First-principles data

According to LAK on r²SCAN geometries, a Zn atom (bonded to 4 O; 2.75 Å from the defect) at an O vacancy holding one H (charge -1; as H on metal; the missing O was bonded to 1 In and 2 Ga; nearest metals Ga at 1.6 Å, Ga at 1.8 Å, In at 2.3 Å, Zn at 3.2 Å and Zn at 3.2 Å) in amorphous InGaZnO4 of low density (4.75 g/cm³) (remark: such values missed their lab check; a learned potential made the glass; metals trap two of the electrons, and in HSE06 such forms are almost never as stable as charge +1) has an electric quadrupole interaction constant C_Q(⁶⁷Zn) of 22.5 MHz.
At the HSE06 on r²SCAN geometries level, a Zn atom (with a share of the trapped electrons; neighbours O at 2.00, 2.18 and 2.19 Å; nearest metal In at 2.56 Å; 1.62 Å from the defect) at an O vacancy holding one H (charge -1; as H on metal; the missing O was bonded to 1 In and 2 Zn; nearest metals Zn at 1.6 Å, Zn at 1.9 Å, In at 2.0 Å, Zn at 3.0 Å and Zn at 3.1 Å) in amorphous oxide with a metal composition of In:Ga:Zn = 1:1:2 (remark: such values missed their lab check; a learned potential made the glass; it may ionize in a larger cell; metals trap two of the electrons, and in HSE06 such forms are almost never as stable as charge +1) shows an electric quadrupole interaction constant C_Q(⁶⁷Zn) of -23.9 MHz and an asymmetry parameter η of the electric field gradient tensor of 0.76.
At the HSE06 on r²SCAN geometries level, a Zn atom (bonded to 4 O at 1.94 to 2.02 Å) in non-crystalline In-Zn oxide of metal composition In:Zn = 1:5 (quenched, defect-free, sample ID 2) (remark: such values missed their lab check; a learned potential made the glass) shows an electric quadrupole interaction constant C_Q(⁶⁷Zn) of 15.5 MHz.
At the r2SCAN meta-GGA level, a Zn atom (bonded to 5 O; 2.71 Å from the defect) at interstitial H (charge -1; as a hydroxyl; nearest metals Zn at 2.4 Å, Ga at 2.4 Å, Zn at 2.4 Å, Zn at 2.7 Å and Zn at 2.7 Å) in non-crystalline Ga-Zn oxide of metal composition Ga:Zn = 1:2 (remark: such values missed their lab check; a learned potential made the glass; metals trap two of the electrons, and in HSE06 such forms are almost never as stable as charge +1) shows an electric quadrupole interaction constant C_Q(⁶⁷Zn) of 24.0 MHz and an asymmetry parameter η of the electric field gradient tensor of 0.68.
According to HSE06 on r²SCAN geometries, a Zn atom (bonded to 4 O; 3.34 Å from the defect) at interstitial H (charge +1; as a hydroxyl; nearest metals Zn at 2.4 Å, Zn at 2.5 Å, Zn at 2.6 Å, Zn at 2.8 Å and Zn at 2.9 Å) in amorphous oxide with a metal composition of In:Ga:Zn = 1:3:6 (remark: such values missed their lab check; a learned potential made the glass; includes a lasting rearrangement of the glass) has an electric quadrupole interaction constant C_Q(⁶⁷Zn) of -21.9 MHz.
According to LAK on r²SCAN geometries, a Zn atom (neighbours O at 1.87, 1.88, 2.07 and 2.21 Å; nearest metal Zn at 2.88 Å; 2.3 Å from the defect) at an O vacancy (charge +2; the missing O was bonded to 1 Ga and 3 Zn; nearest metals Zn at 1.8 Å, Zn at 2.3 Å, Zn at 2.3 Å, Ga at 2.3 Å and Ga at 3.2 Å) in amorphous oxide with a metal composition of In:Ga:Zn = 1:1:4 (remark: such values missed their lab check; a learned potential made the glass; includes a lasting rearrangement of the glass) has an electric quadrupole interaction constant C_Q(⁶⁷Zn) of 33.8 MHz and an asymmetry parameter η of the electric field gradient tensor of 0.83.
At the LAK on r²SCAN geometries level, a Zn atom (bonded to 4 O; 3.28 Å from the defect) at interstitial H (charge -1; as a hydroxyl; nearest metals Zn at 2.3 Å, Ga at 2.3 Å, Ga at 2.5 Å, Ga at 3.2 Å and Zn at 3.3 Å) in amorphous Ga-Zn oxide (Ga:Zn = 1:1) (remark: such values missed their lab check; a learned potential made the glass; it may ionize in a larger cell; metals trap two of the electrons, and in HSE06 such forms are almost never as stable as charge +1; includes a lasting rearrangement of the glass) shows an electric quadrupole interaction constant C_Q(⁶⁷Zn) of -4.1 MHz.
According to HSE06 on r²SCAN geometries, a Zn atom (bonded to 4 O at 1.93 to 2.02 Å) (the higher in coupling of 2 such) in amorphous In-Zn oxide (In:Zn = 1:1) (defect-free, quenched sample 1) (remark: such values missed their lab check; a learned potential made the glass) has an electric quadrupole interaction constant C_Q(⁶⁷Zn) of 16.3 MHz.
At the HSE06 on r²SCAN geometries level, a Zn atom (bonded to 4 O; 4.00 Å from the defect) at interstitial H (charge -1; as a hydroxyl; nearest metals Ga at 2.3 Å, In at 2.4 Å, In at 2.4 Å, Zn at 2.5 Å and Ga at 2.5 Å) in amorphous oxide with a metal composition of In:Ga:Zn = 2:2:1 (remark: such values missed their lab check; a learned potential made the glass; it may ionize in a larger cell; metals trap two of the electrons, and in HSE06 such forms are almost never as stable as charge +1) shows an electric quadrupole interaction constant C_Q(⁶⁷Zn) of -24.5 MHz.
At the r2SCAN meta-GGA level, a Zn atom (bonded to 4 O; 3.67 Å from the defect) at an O vacancy holding one H (charge +1; as H on metal; the missing O was bonded to 4 Zn; nearest metals Zn at 1.7 Å, Zn at 2.1 Å, Zn at 2.8 Å, Zn at 3.2 Å and Zn at 3.6 Å) in non-crystalline Ga-Zn oxide of metal composition Ga:Zn = 1:5 (remark: such values missed their lab check; a learned potential made the glass; includes a lasting rearrangement of the glass) shows an electric quadrupole interaction constant C_Q(⁶⁷Zn) of -12.5 MHz and an asymmetry parameter η of the electric field gradient tensor of 0.41.
According to LAK on r²SCAN geometries, a Zn atom (bonded to 4 O; 3.52 Å from the defect) at an O vacancy (charge +2; the missing O was bonded to 2 In and 2 Zn; nearest metals In at 2.1 Å, Zn at 2.6 Å, Zn at 2.6 Å, In at 2.7 Å and Zn at 3.2 Å) in non-crystalline In-Zn oxide of metal composition In:Zn = 1:3 (remark: such values missed their lab check; a learned potential made the glass; includes a lasting rearrangement of the glass) has an electric quadrupole interaction constant C_Q(⁶⁷Zn) of -8.8 MHz.